DFT results

Hg2CrAl3O8 [R-3m] by r²SCAN → electron effective mass 0.27 m_e
Cs2NiBr5 [P4/mmm] by r²SCAN (remark: doubtful) → electron effective mass 1.87 m_e
Cs2NaLaF6 [I4/m] by HSE → electron effective mass 0.46 m_e
strontium metaniobate (SrNb2O6) [P-31m], -2.4% (0001) biaxial strain by GGA-PBEsol → electron effective mass 1.29 m_e
Cu2MoSe4 [I-42m] by TASK (remark: doubtful) → electron effective mass 1.48 m_e
Cd4Mg2SeTe5 [Cm] by GGA-PBEsol → electron effective mass 0.10 m_e
sodium zinc arsenate (NaZnAsO4) [I-4] by HSEsol → electron effective mass 0.43 m_e
Rb3CoH6 [Fm-3m] by HSE → electron effective mass 0.70 m_e